Computed values

Q: What does SG4 give for the (010) facet of orthorhombic Cu2SiS3 (Fdd2) (11.0 Å film) (remark: doubtful: the result may owe much to the strain of another method's geometry)?
A: The calculated band-gap energy is 1.08 eV.
Experimentally, bulk Cu2SiS3 (phase not stated) has a band gap of 2.56 eV.

Task: estimate the r2SCAN result for tetragonal SrPt2Zn4 (P42/mnm).
Answer: calculated band-gap energy 0.00 eV

Task: estimate the HSEsol result for a (10-10) film of Ca2Ag (about 7 Å thick).
Answer: calculated band-gap energy 0.00 eV

Q: What does HISS give for In4AlP2As3 (Cm)?
A: The calculated band-gap energy is 1.47 eV.